Compound; Case; Theory; Remark; Calculated lowest direct bandgap [eV]
PbSnNF; sheet; DFT-PBEsol; doubtful: the gap is so narrow that the bands may be crossed or inverted; 0.678